DFT results

A Cu substitutional on Hf in baddeleyite-type hafnium dioxide (M_tot = 1 μ_B at q = 0, M_tot = 2 μ_B at q = -1, metastable state at q = 0) was studied in DFT-r2SCAN (remark: the same atoms are lower as another defect; may be a broken-symmetry spin state; the spin is unsure; the host also self-traps holes; such energies were too low in their lab check), where its vertical absorption energy for exciting a valence band electron to the defect at charge 0 equals 0.90 eV.